DFT results

rev-vdW-DF2 predicts that NiCp(NO) adsorbed on Ni-terminated δ-Ni2Si(100) (axes b < a < c) precovered with 22.9 Ni per nm² (1.05 nm² cell) has a total net Bader charge summed over the adsorbate atoms of -0.55 e, a Δφ on adsorption of -0.42 eV and a wavenumber of the stiffest harmonic adsorbate mode of 3117 cm-1.

rev-vdW-DF2 gives H$_{2}$ on Al/Ni-terminated NiAl(110) in the presence of preadsorbed hydrogen (14.9 × 10¹⁴ atoms/cm²) (0.94 nm² cell) a total net Bader charge summed over the adsorbate atoms of 0.00 e, a Δφ on adsorption of -0.01 eV and a wavenumber of the stiffest harmonic adsorbate mode of 4286 cm-1.

rev-vdW-DF2 predicts that CHNH$_{2}$ adsorbed on the (10$\bar{1}$1) facet of Ni$_{2}$Al$_{3}$ with Al as the terminating layer has a total net Bader charge summed over the adsorbate atoms of -1.46 e, a work function shift on adsorption at 1 adsorbate per 1.21 nm² of -0.34 eV and a wavenumber of the stiffest harmonic adsorbate mode of 3335 cm-1.

rev-vdW-DF2 gives the Mo$_{2}$N(001) slab (β phase, Mo/N termination) with Mo(NH$_{3}$)P(PF$_{3}$)$_{4}$ adsorbed a total net Bader charge summed over the adsorbate atoms of -1.22 e, a work function shift on adsorption at 1 adsorbate per 1.62 nm² of 0.25 eV and a wavenumber of the stiffest harmonic adsorbate mode of 3435 cm-1.

rev-vdW-DF2 gives SiH$_{3}$/PtSi(011) (b < a < c setting, Si-terminated) with 6.3 Cl/nm² preadsorbed (1.58 nm² cell) (remark: the surface itself rearranges) a total net Bader charge summed over the adsorbate atoms of 0.39 e, a Δφ on adsorption of -0.03 eV and a wavenumber of the stiffest harmonic adsorbate mode of 2207 cm-1.

rev-vdW-DF2 predicts that Hf(HF)NF adsorbed on Hf/N-terminated HfN(100) (remark: some starts fell apart, so it may be short-lived) has a total net Bader charge summed over the adsorbate atoms of -0.90 e, a work function shift on adsorption at 1 adsorbate per 1.03 nm² of 0.88 eV and a wavenumber of the stiffest harmonic adsorbate mode of 2749 cm-1.

rev-vdW-DF2 predicts that COOH adsorbed on Rh(211) precovered with 1.7 (Cp) per nm² (1.78 nm² cell) (remark: the search may have missed a lower arrangement of the layer) has a total net Bader charge summed over the adsorbate atoms of -0.34 e, a Δφ on adsorption of 0.16 eV and a wavenumber of the stiffest harmonic adsorbate mode of 3510 cm-1.

r²SCAN+rVV10 gives SiMe3Cl adsorbed on bare tetragonal SrTiO3(001), SrO-ended (coverage 0.83 per nm², intact) (remark: the real surface's reconstruction is left out; at best metastable, as a reacted form is lower in r2SCAN+rVV10) a q$_{ads}$ (Bader, net) of -0.07 e and a ΔE$_{vac}$ on adsorption of -0.10 eV.